DFT results

Formula	Symmetry	Case	Functional	Remark	Result	measured
(101̄0) trigonal Y₃PTe₂ surface	P3̄m1	t_film = 3.6 Å	SCAN+rVV10	doubtful	density of states within about 0.2 eV of the Fermi energy 0.648 states/eV per atom	-
AuTa₄	-	slab cut parallel to the (001) plane, ~11 Å slab cut parallel to {110} of the cubic parent structure, with V occupying the outermost Ta sites	PBEsol+DMFT	-	long-time d-shell moment in the paramagnet (maximum over sites) 1.039 μ_B; maximum instantaneous local moment of a d shell 2.201 μ_B; QP mass enhancement 1.797	-
tetragonal GaCuZr₄	I422	neutral antisite Zr on the Ga sublattice, 24-atom simulation cell, with respect to the elemental phases	HSE06	doubtful: it includes the strain energy of another functional's geometry	E_form 2.50 eV	-
stishovite (SiO2)	P42/mnm	(110) surface, 8.9 Å film	MVS	-	VBM depth below vacuum 8.26 eV	SiO2 (amorphous): ionisation energy = 9.4 eV
6H-SiC	P63mc	Be substituting for Si (site 3 of 3), 1 in 24	r2SCAN	-	substitution energy 3.83 eV	-
monoclinic W₃Mg₆O₁₄N	Cm	pair arrangement: intermediate	r2SCAN	doubtful: two programs disagree under PBEsol	defect pairing energy (negative when pairing is favourable) -0.792 eV	-
tetragonal YCa₈	I4/mmm	-	LDA	-	density of states within about 0.2 eV of the Fermi energy 1.527 states/eV per atom	-
tetragonal CrTi₂CN₂	I4mm	-	r2SCAN+rVV10	not the ground state	density of states within about 0.4 eV of the Fermi energy 0.242 states/eV per atom; spin polarization ratio near the Fermi energy -25.53 %; largest single-site spin moment (m_max) 2.391 μ_B	-
In6GaNAs6	Cm	neutral In vacancy (site 5 of 6), 42-atom cell	r2SCAN	-	mean outward relaxation of the nearest neighbours around the defect -0.361 Å; displacement d_max of the most displaced host atom 0.383 Å	-
Ti5NbCN5	P3m1	neutral N-on-C antisite, 48-atom cell	r2SCAN	doubtful: the cells may differ in a second way, such as a distortion that only some of them made, so their differences needn't come from the stated change	mean outward relaxation of the nearest neighbours around the defect 0.006 Å; displacement d_max of the most displaced host atom 0.111 Å	-
Mg6IrPd2	P-3m1	neutral Pd vacancy, 36-atom cell	r2SCAN	-	mean outward relaxation of the nearest neighbours around the defect -0.002 Å; displacement d_max of the most displaced host atom 0.245 Å	-
rhombohedral AuBa₂S₂Br	R3̄m	-	r2SCAN	doubtful	hole effective mass mh* harmonically averaged over directions 3.076 m₀	-
MoSi2-type PdTi₂	-	Au at the Ti position, 1 of 18 replaced	MACE-MPA-0 (machine-learned potential)	-	substitution energy 0.20 eV	-
tetragonal PtCoY₂C	P4/mmm	Zn at the Co position, 1 of 6 replaced	r2SCAN	-	density of states within about 0.4 eV of the Fermi energy 0.467 states/eV per atom	-
(112̄0) rhombohedral BiCa₂S surface	R3̄m	t_film = 8.0 Å	r2SCAN	-	avg. NN distance rNN 2.851 Å; separation of the film's two opposite outermost atomic planes 6.120 Å; shortest interatomic distance 2.677 Å	-
tetragonal SnZnCs₂Te₄	I4̄2m	-	LDA	-	formation energy -0.65 eV atom⁻¹	-
rock-salt ScAs	Fm-3m	(001) surface, 16.2 Å film	r2SCAN	doubtful	workfunction 4.35 eV	-
(0 0 1) orthorhombic CoZr₃Ge₂ surface	Pnma	t_film = 5.2 Å	r2SCAN+rVV10	-	calculated bandgap 0.00 eV	-
cubic TaCs₂I₆	Fm3̄m	Te at the I position, 1 of 24 replaced	r2SCAN	-	density of states within about 0.4 eV of the Fermi energy 0.675 states/eV per atom	-
(0001) rhombohedral polonium surface	R3̄m	t_film = 12.6 Å	HSE12	-	workfunction 4.50 eV	-
monoclinic Mn₈TaZr₃	Cm	Re at the Mn position (site 3 of 4), 1 of 24 replaced	r2SCAN	doubtful	density of states within about 0.4 eV of the Fermi energy 0.818 states/eV per atom; spin polarization ratio near the Fermi energy 7.60 %; net spin magnetic moment per cell 27.69 μ_B; largest single-site spin moment (m_max) 3.205 μ_B	-
ZrGaSe	P4/nmm	neutral Ga-on-Zr antisite, 24-atom cell, from the pure elements	PET-MAD-S 1.6 (machine-learned potential)	-	E_form 3.87 eV	-
V4MoRh5	P4/mmm	-	PBEsol	-	density of states within about 0.4 eV of the Fermi energy 1.001 states/eV per atom	-
(112̄0) rhombohedral SnPb₄S₄Te surface	R3m	t_film = 6.3 Å	LDA	doubtful: the cells may differ in a second way, such as a distortion that only some of them made, so their differences needn't come from the stated change	E_vac − E_CBM 4.11 eV	-